Simulation summary

Ca2PtRhO6 (P21/c) | r2SCAN | spin polarisation of the current along its most favourable direction: 0.0 % | largest altermagnetic splitting between spin-up and spin-down bands: 0.00 eV | mean altermagnetic band splitting: 0.000 eV | stabilization energy of the best altermagnetic state over the best non-altermagnetic state: -4.1 meV per magnetic atom
NiMnWO6 (P42nm) | r2SCAN+U | spin polarisation of the current along its most favourable direction: 0.0 % | largest altermagnetic splitting between spin-up and spin-down bands: 0.00 eV | mean altermagnetic band splitting: 0.000 eV | stabilization energy of the best altermagnetic state over the best non-altermagnetic state: -12.5 meV per magnetic atom
VOCl2 (Ama2) | r2SCAN+U | spin polarisation of the current along its most favourable direction: 0.0 % | largest altermagnetic splitting between spin-up and spin-down bands: 0.00 eV | mean altermagnetic band splitting: 0.000 eV | stabilization energy of the best altermagnetic state over the best non-altermagnetic state: -0.1 meV per magnetic atom
KCr2H6 (I41/amd) | r2SCAN | spin polarisation of the current along its most favourable direction: 0.0 % | largest altermagnetic splitting between spin-up and spin-down bands: 0.00 eV | mean altermagnetic band splitting: 0.000 eV | stabilization energy of the best altermagnetic state over the best non-altermagnetic state: -27.1 meV per magnetic atom
NaFeZr2F11 (C2/m) | r2SCAN+U | spin polarisation of the current along its most favourable direction: 0.0 % | largest altermagnetic splitting between spin-up and spin-down bands: 0.00 eV | mean altermagnetic band splitting: 0.000 eV
CoS (Fm-3m) | r2SCAN | spin polarisation of the current along its most favourable direction: 0.0 % | largest altermagnetic splitting between spin-up and spin-down bands: 0.00 eV | mean altermagnetic band splitting: 0.000 eV
K2OsBr6 (I4/mmm) | r2SCAN+rVV10 | spin polarisation of the current along its most favourable direction: 0.0 % | largest altermagnetic splitting between spin-up and spin-down bands: 0.00 eV | mean altermagnetic band splitting: 0.000 eV
VO(OH) (Pc) | r2SCAN+U | spin polarisation of the current along its most favourable direction: 0.0 % | largest altermagnetic splitting between spin-up and spin-down bands: 0.00 eV | mean altermagnetic band splitting: 0.000 eV | stabilization energy of the best altermagnetic state over the best non-altermagnetic state: -34.7 meV per magnetic atom
LiTiVO4 (Imma) | r2SCAN+U | spin polarisation of the current along its most favourable direction: 0.0 % | largest altermagnetic splitting between spin-up and spin-down bands: 0.00 eV | mean altermagnetic band splitting: 0.000 eV | stabilization energy of the best altermagnetic state over the best non-altermagnetic state: -16.2 meV per magnetic atom
LiGd2RuO6 (P21/c) | r2SCAN | spin polarisation of the current along its most favourable direction: 0.0 % | largest altermagnetic splitting between spin-up and spin-down bands: 0.00 eV | mean altermagnetic band splitting: 0.000 eV | stabilization energy of the best altermagnetic state over the best non-altermagnetic state: -1.1 meV per magnetic atom
rutile RuO2 | r2SCAN | spin polarisation of the current along its most favourable direction: 2 % | largest altermagnetic splitting between spin-up and spin-down bands: 0.70 eV | mean altermagnetic band splitting: 0.141 eV | stabilization energy of the best altermagnetic state over the best non-altermagnetic state: 24.4 meV per magnetic atom
TiVBr6 (P42/m) | r2SCAN+U+rVV10 | spin polarisation of the current along its most favourable direction: 0.0 % | largest altermagnetic splitting between spin-up and spin-down bands: 0.00 eV | mean altermagnetic band splitting: 0.000 eV | stabilization energy of the best altermagnetic state over the best non-altermagnetic state: -13.2 meV per magnetic atom